DFT results

Within PBE, MnP<sub>2</sub>O<sub>6</sub> (P-31m, No. 162) is found to have a largest spin moment on one atom of 4.901 μB.
Within revPBE+D3(BJ), a neutral Sn vacancy (site 2 of 2) in SnC (P63mc) (32-atom cell) is found to have a largest spin moment on one atom of 0.439 μB.
Within HSE06, a neutral missing Mo atom (site 2 of 4) in Mo<sub>4</sub>S<sub>3</sub>Se<sub>4</sub>Te (P3m1, No. 156) (supercell size: 48 atoms) is found to have a largest spin moment on one atom of 0.243 μB.
Within r²SCAN, an atomically thin sheet of CrBr<sub>3</sub> is found to have a largest spin moment on one atom of 2.820 μB.
A neutral missing Mn atom in spinel MnRh<sub>2</sub>O<sub>4</sub> (supercell size: 28 atoms) was studied in r²SCAN, where its largest spin moment on one atom equals 4.383 μB.
A neutral missing Zn atom in Zn<sub>2</sub>SiO<sub>4</sub>-II (supercell size: 28 atoms) was studied in LDA, where its largest spin moment on one atom equals 0.193 μB.
Within PBEsol, the neutral W self-interstitial in WO<sub>3</sub> (P4/mmm, No. 123) (biaxially strained by -0.5% in the (001) plane, cell of 32 atoms) is found to have a largest spin moment on one atom of 1.820 μB.
A neutral Zn vacancy in ZnSnN2 (R3m) (28-atom cell) was studied in PBE, where its largest spin moment on one atom equals 0.320 μB.
Ag<sub>2</sub>CeYSe<sub>4</sub> (C2/m, No. 12) was studied in PBEsol, where its largest spin moment on one atom equals 0.938 μB.
Within r²SCAN, a neutral Sc vacancy in YScInN3 (Imm2) (30-atom cell) is found to have a largest spin moment on one atom of 0.269 μB.
Within r²SCAN, CdMnTi<sub>2</sub>O<sub>6</sub> (Pc, No. 7) (remark: not the ground state) is found to have a largest spin moment on one atom of 4.081 μB.
Within PBE, a neutral V-on-In antisite in wolframite-type InVO4 (P2/c) (24-atom cell) (remark: doubtful) is found to have a largest spin moment on one atom of 0.750 μB.
Within HSE06, HfTi2VO8 (Cmm2) is found to have a largest spin moment on one atom of 0.807 μB.
BaSrRuSnO6 (I-4) was studied in r²SCAN, where its largest spin moment on one atom equals 1.491 μB.
Within PBEsol0, Bi2FeAlO6 (R3) is found to have a largest spin moment on one atom of 4.191 μB.
Te substituting for As in a sheet of As (1 in 32) was studied in MS2, where its largest spin moment on one atom equals 0.167 μB.
Within r²SCAN+rVV10, ReAg<sub>2</sub>Cl<sub>6</sub> (R-3, No. 148) is found to have a largest spin moment on one atom of 2.447 μB.
Fe at the Mo position in 2H-MoS<sub>2</sub> (P6<sub>3</sub>/mmc, No. 194) (sublattice concentration 1/8) was studied in LDA, where its largest spin moment on one atom equals 1.658 μB.
P at the S position in rock-salt SrS (Fm-3m, No. 225) (sublattice concentration 1/27) was studied in r²SCAN (remark: doubtful), where its largest spin moment on one atom equals 0.547 μB.
Within rVV10, an atomically thin sheet of NiBr<sub>2</sub> (R-3m, No. 166) (1 ML) is found to have a largest spin moment on one atom of 1.411 μB.
A neutral missing Se atom in a sheet of HfSe<sub>2</sub> (biaxial strain ε<sub>∥</sub> = +1%, cell size 36 atoms) was studied in PBE, where its largest spin moment on one atom equals 0.000 μB.
Within LDA+U, MnZrO<sub>3</sub> (R3c, No. 161) (remark: not the ground state) is found to have a largest spin moment on one atom of 4.473 μB.
Within HSE06, the point defect Ba_Rb in RbMo3Te3 (#176) (substitution level 1/4) is found to have a largest spin moment on one atom of 0.221 μB.
Within PBEsol, Li<sub>3</sub>Co<sub>2</sub>VO<sub>6</sub> (C2/m, No. 12) is found to have a largest spin moment on one atom of 1.499 μB.